Calculated properties

monoclinic Ca2P2Se6 (P21/c) by r2SCAN -> mass density 4.04 g/cm³, E_compound − E_competing phases -81 meV atom⁻¹, cohesive energy (E_coh) 3.67 eV per atom